## S-for-O substituted monoclinic HfO2(-111) at 0.8 atoms/nm², from an initially bare slab, recoil ejection of S from the surface, kick along the outward normal to the S atom, which has 3 S-Hf bonds to the surface and is outermost, 1.31 nm² cell at 0 K, one trajectory after a recoil of 8.819 eV
r2SCAN molecular dynamics results
magnetic moment within the S's atomic spheres (at 91.91 fs): 0.92 μB